DFT (PBEsol) gives Ge4S2SeTe (No. 6) (2/2 superlattice) a formation enthalpy of -0.2 eV/atom.
DFT (PBEsol) predicts that Mn2NiCuBiSb (P-4m2) (2 + 2 superlattice) has a mean atomic volume of 18 A^3/atom.
HSE06@PBE gives a sheet of PbBr2 (two layers, parallel, Br over Pb) a calculated minimum direct band gap of 3.603 eV.
optB88-vdW gives a 2D form of S2Ta (bilayer, 180° twist, S on top of Ta) a work function of 6.1 eV.
PET-OMat-S (machine-learned potential) predicts that Rb2SnCdI6 (P4/m) has a bulk modulus B of 17 GPa.
MACE-MPA-0 (machine-learned potential) gives Fe2Pd (No. 139) a Debye temperature from elastic constants of 333.6 K.
MACE-MPA-0 (machine-learned potential) gives CoRu2W (No. 187) an elastic stiffness coefficient c44 of 94.03 GPa and a highest Γ-point phonon frequency of the simulation cell of 200.3 cm-1.
MACE-MPA-0 (machine-learned potential) predicts that CrN2Ti (No. 129) (4/4 superlattice) (remark: not the ground state) has a formation enthalpy of -1.1 eV/atom.
DFT (PBE) predicts that Ti4Al2CN (P-3m1) (1 + 1 superlattice) has a calculated VBM–CBM gap of 0.0 eV.
DFT (PBEsol) predicts that MoN2Si (No. 194) has a mean atomic volume of 9 A^3/atom.
DFT (PBE) predicts that Sc4AlInN6 (Pmmm) (1 + 1 superlattice) has a hole effective mass (harmonic mean over directions) of 0.440 m0.
PET-OMat-S (machine-learned potential) gives CuNiRh (No. 156) a bulk modulus B of 182 GPa.
In experiments on O3W (phase not stated), the band gap is 2.8 eV (orthorhombic). r2SCANh gives O3W (No. 167) a calculated VBM–CBM gap of 1.8 eV.
r2SCAN meta-GGA predicts that a 2D form of NbSe2 (parallel-stacked bilayer, Se on top of Se) has a work function of 5.7 eV.
PET-OMAD-S (machine-learned potential) gives B2InN4Sc (No. 156) (1/1 superlattice) a formation enthalpy of -0.4 eV/atom.
MS2 predicts that Li2SrNb2O7 (I4/mmm) (remark: doubtful: it includes the strain energy of another functional's geometry) has a formation enthalpy of -2.7 eV/atom.
DFT (PBEsol) predicts that HfNTi (No. 65) (1/1 superlattice) has an electronic DOS in a window of about ±0.4 eV centered on the Fermi energy of 0.492 states/eV per atom.
DFT-LDA gives a sheet of WSeTe (two layers, parallel, Se over Te) an interlayer binding energy E_b of the two sheets of 0.085 J/m2.
In experiments on GaSb (F-43m), the microindentation hardness is 4.48 GPa, the longitudinal speed of sound is 4.3 km/s, the transverse speed of sound is 2.52 km/s and the Debye temperature is 266 K (zincblende, 300 K). r2SCAN meta-GGA gives GaSb an empirically estimated Vickers hardness of 5.248 GPa, a polycrystalline longitudinal sound velocity of 4.252 km/s, a polycrystalline transverse sound velocity of 2.510 km/s and a Debye temperature from elastic constants of 270.1 K.
PBE+D3(BJ) predicts that a sheet of PtSe2 has an EA of 4.3 eV.
rev-vdW-DF2 predicts that a 2D form of SSeTa (bilayer, 180° twist, Se on top of S) has a calculated VBM–CBM gap of 0.0 eV.
DFT (PBEsol) predicts that AsGa4P2Sb (No. 6) (2/2 superlattice) (remark: doubtful: the gap is so narrow that the bands may be inverted) has an average electron effective mass of 0.14 m0.
DFT (PBEsol) predicts that Ag2Cu4NiPt (No. 123) (1/1 superlattice) has a mean atomic volume of 13 A^3/atom.
r2SCAN meta-GGA predicts that Cu2ScGaO4 (P-3m1) (1 + 1 superlattice) has an average electron effective mass of 0.49 m0.
PBE+D3(BJ) gives a sheet of WS2 (two layers, turned 180°, S over a hollow) an EA of 3.8 eV.
MACE-MPA-0 (machine-learned potential) gives BiO6Sc2Y (No. 187) (2/2 superlattice) a Voigt–Reuss–Hill shear modulus of 55.92 GPa, a modulus of elasticity (Hill average) of 147.3 GPa, a polycrystalline Poisson's ratio ν (Hill average) of 0.317, a polycrystalline longitudinal sound velocity of 6.107 km/s, a polycrystalline transverse sound velocity of 3.162 km/s and a Debye temperature from elastic constants of 433.5 K.
revPBE gives N2TaW (No. 156) an electronic DOS in a window of about ±0.4 eV centered on the Fermi energy of 0.627 states/eV per atom.
DFT (PBE) predicts that AlB2N4Sc (No. 156) (3/3 superlattice) has an average electron effective mass of 1.29 m0.
DFT (PBEsol) predicts that HfO4V (No. 65) (1/1 superlattice) has a calculated VBM–CBM gap of 0.0 eV.
r2SCAN+D3(BJ) predicts that a sheet of InGaO2 has a calculated VBM–CBM gap of 1.3 eV.
PBE+D3(BJ) gives a 2D form of InTe a lattice parameter along the a axis of 4.296 Å, a nearest-neighbor distance averaged over all atoms of 2.816 Å and a height difference Δz between the highest and lowest atoms of 5.594 Å.
r2SCAN+rVV10 predicts that Co6NiPd (No. 25) (1/1 superlattice) (remark: doubtful: it includes the strain energy of another functional's geometry) has a formation enthalpy of 0.0 eV/atom.